Simulation summary

compound  case  theory  remark  result
NH2-functionalized (101) face of α-cristobalite SiO2 (4.9 groups/nm²)  band of the free N-H stretch of weakly hydrogen-bonded NH2 bonded to Hf and Si (one mode per cell) at the reacting site after the step N-H* + Hf(NEtMe)4 → N-Hf(NEtMe)3* + HNEtMe, cell area 1.6 nm²  r2SCAN+rVV10  one of several forms of this termination; the product may have lower forms  average length of the stretching bonds 1.020 angstrom; Cartesian IFC between the bonded atoms in the bond direction 38.6 eV/Å²
hydroxylated α-Al2O3(0001) surface with 15.3 bridging OH groups per nm²  band of the O-H stretch of OH bonded to two Al (the lower in wavenumber of 2 such; one mode per cell) at the reacting site before the step O-H* + SiCl4 → O-SiCl3* + HCl, cell area 1.4 nm²  PBEsol  -  average length of the stretching bonds 0.973 angstrom
NH2/OH/NH-terminated amorphous Si2N2O (1.7, 3.4 and 3.4 groups/nm², respectively)  band of the Si-O stretch of OH bonded to Si (the lower in wavenumber of 2 such; 2 modes per cell), cell area 1.2 nm²  rev-vdW-DF2  one small patch, and a learned potential made the glass  average length of the stretching bonds 1.650 angstrom
clean Si(001)-(2×1) surface  band of the Si-H stretch of SiH bonded to three Si (one mode per cell) at the reacting site after the step Si2H6(g) → Si2H5* + H* (at the two atoms of one dimer (bare Si and bare Si)), cell area 2.4 nm²  PBEsol  the product may have lower forms  average length of the stretching bonds 1.508 angstrom
HfO2(-111) (monoclinic, hydroxylated, terminal OH 2.3/nm², bridging OH 2.3/nm²)  band of the Si-O stretch of O bonded to two Hf and Si (mixed with the skeletal bend at Si bonded to three C and O; one mode per cell) at the reacting site after the step O-H* + SiMe3(NMe2) → O-SiMe3* + HNMe2, cell area 1.3 nm²  rev-vdW-DF2  the product may have lower forms  average length of the stretching bonds 1.677 angstrom
β-Si3N4(0001) with 6.0 NH2 and 6.0 NH per nm²  band of the symmetric Si-H stretch of SiH2 bonded to I and N (one mode per cell) at the reacting site after the step N-H* + SiH2I2 → N-SiH2I* + HI, 1.5 nm² cell  rev-vdW-DF2  the product may have lower forms  average length of the stretching bonds 1.491 angstrom
hydroxylated (0001) surface of wurtzite ZnO with 5.6 bridging OH groups per nm²  band of the antisymmetric C-H stretch of CH3 bonded to Si (6 modes per cell) at the reacting site after the step O-H* + SiMe3(NMe2) → O-SiMe3* + HNMe2, cell area 1.1 nm²  PBEsol  the slab has an unscreened polarization field; the product may have lower forms  average length of the stretching bonds 1.105 angstrom
AlN(10-10), with one OH on each top Al and one H on each top N  band of the N-H stretch of weakly hydrogen-bonded NH bonded to three Al (6 modes per cell), 0.9 nm² cell  PBEsol  -  average length of the stretching bonds 1.041 angstrom
clean Ru(0001) surface  band of the symmetric C-H stretch of CH3 bonded to C (one mode per cell) at the reacting site before the step Et* + H* → C2H6 (earlier: C2H6 dissociates at a bond to H), cell area 1.0 nm²  r2SCAN+rVV10  -  average length of the stretching bonds 1.095 angstrom; Cartesian IFC between the bonded atoms in the bond direction 29.4 eV/Å²
(OH + H)/Ge(100)-(2×1) with one pair on every dimer and all pairs oriented alike along the row  band of the Hf-N stretch of N bonded to two C and Hf (mixed with the rock of CH3 bonded to N; 2 modes per cell) at the reacting site after the step O-H* + Hf(NMe2)4 → O-Hf(NMe2)3* + HNMe2, cell area 1.3 nm²  rev-vdW-DF2  the product may have lower forms  average length of the stretching bonds 2.057 angstrom
4H-SiC(000-1), with one H on each top C atom  band of the C-H stretch of CH bonded to three Si (12 modes per cell), 1.0 nm² cell  r2SCAN+rVV10  -  average length of the stretching bonds 1.103 angstrom; Cartesian IFC between the bonded atoms in the bond direction 28.7 eV/Å²
Si0.5Ge0.5(100)-(2×1), with one H on each dimer atom  band of the symmetric Hf-N stretch of N bonded to two C and Hf (mixed with the rock of CH3 bonded to N; one mode per cell) at the reacting site after the step Si-H* + Hf(NMe2)4 → Si-Hf(NMe2)3* + HNMe2, 1.2 nm² cell  rev-vdW-DF2  one random arrangement of the alloy; the product may have lower forms  average length of the stretching bonds 2.020 angstrom